Computed values

Crystal, System, Theory, Remark, Absolute IR intensity A per cell (E-field perpendicular to the surface) [km/mol]
α-cristobalite SiO2(101) slab bearing 4.9 single silanols (≡Si-OH) per square nanometer of surface, "band of the bend of CH bonded to two C and Hf (mixed with the C-C stretch of CH bonded to two C and Hf; the highest in wavenumber of 6 such; 4 modes per cell) at the reacting site after the step O-H* + HfCp2Me2 → O-Hf(C5H5)2Me* + CH4, 1.6 nm² cell", PBEsol, not checked against measurements; the product may have lower forms, 3.4